{"formula": "cubic FeCo2Si", "sg": "Fm-3m, #225", "case": "substitutional Ge on the Co site, on 1 of 16 sublattice sites", "xc": "PBEsol", "substitution energy E_sub [eV]": 2.43}
{"formula": "monoclinic SnV3Ge5", "sg": "C2, #5", "xc": "BLYP", "N(E) within ~0.4 eV of EF [states/eV per atom]": 0.568}